Calculated properties

r²SCAN+rVV10 predicts that BaLa2GeSe2 in P-3m1 has a bulk modulus B of 55 GPa.
r2SCAN meta-GGA gives CaSb₂O₄ in P4₂/mbc a bulk modulus B of 40 GPa.
r²SCAN+U+rVV10 predicts that La2Cu(SeO3)4 in P21/c has a bulk modulus B of 55 GPa.
r2SCAN meta-GGA predicts that LiCuGaAlS4 in I-4 has a bulk modulus B of 67 GPa.
r2SCAN meta-GGA gives BaSrIrTaO₆ in F4̄3m a bulk modulus B of 193 GPa.
r2SCAN meta-GGA gives ThSiSeS3 in C2 a bulk modulus B of 52 GPa.
r2SCAN meta-GGA predicts that NaCu3O4 in Pmmm has a bulk modulus B of 110 GPa.
r2SCAN meta-GGA gives pseudowollastonite-type BaGeO3 in C2/c a bulk modulus B of 63 GPa.
r2SCAN meta-GGA gives MgB₁₆N₁₆ in R3m a bulk modulus B of 361 GPa.
r2SCAN meta-GGA predicts that Sc₆Hf(CN₂)₂N₆ in C2/m has a bulk modulus B of 147 GPa.
r2SCAN meta-GGA predicts that Sr5Co16Si8 in Cmmm has a bulk modulus B of 34 GPa.
r2SCAN meta-GGA gives TiMoRe2 in Fm-3m a bulk modulus B of 291 GPa.
DFT (PBEsol) predicts that Al₇Zr₁₈N₁₂ in Pmma has a bulk modulus B of 181 GPa.
r2SCAN meta-GGA gives ordered Hf₀.₅Zr₁.₅O₃ in Cmm2 a bulk modulus B of 251 GPa.
r²SCAN+rVV10 gives In4SnBi2Te in I-42m a bulk modulus B of 38 GPa.
r²SCAN+U gives FeOF in Pbam a bulk modulus B of 144 GPa.
r²SCAN+rVV10 gives KBa₄C₁₂H₈ in P3̄m1 a bulk modulus B of 62 GPa.
r2SCAN meta-GGA gives Sr₅V₃O₁₂I in P6₃/m a bulk modulus B of 54 GPa.
r²SCAN+U gives BeMnHfO₄ in Pnma a bulk modulus B of 141 GPa.
r2SCAN meta-GGA gives G-La₂Si₂O₇ a bulk modulus B of 88 GPa.
r2SCAN meta-GGA predicts that CsCu₆P₂ in P4/mmm has a bulk modulus B of 51 GPa.
r²SCAN+U predicts that Ca2NiIrO6 in P21/c has a bulk modulus B of 156 GPa.
r2SCAN meta-GGA predicts that Ba₄Nb₁₂O₁₉ in Cmmm has a bulk modulus B of 193 GPa.
r2SCAN meta-GGA gives ordered Mg₀.₉₃₇₅Zn₀.₀₆₂₅S in Im3̄m a bulk modulus B of 81 GPa.